DFT results

Task: estimate the r2SCAN+rVV10 result for an atomically thin sheet of In2HfSe3 (P21/m, no. 11) (1 layer) (remark: doubtful: it includes the strain energy of another functional's geometry).
Answer: E_f -0.86 eV per atom

Q: What does DFT-r2SCAN give for ZnCdSn2O6 (R3)?
A: The E_f is -1.67 eV per atom.